Computed values

Bi$_2$InBa [P4/nmm] / r2SCAN+rVV10 / E$_{form}$ -0.57 eV/atom
C$_3$H$_5$CuN$_4$S [P2$_1$/c] / r2SCAN+rVV10 / E$_{form}$ 0.04 eV/atom